- TaMn, thin (110)-oriented layer, about 13 Å thick, with Fe for the outermost Mn: GGA-PBEsol average DOS within approximately ±0.2 eV of the Fermi level 0.609 states/eV per atom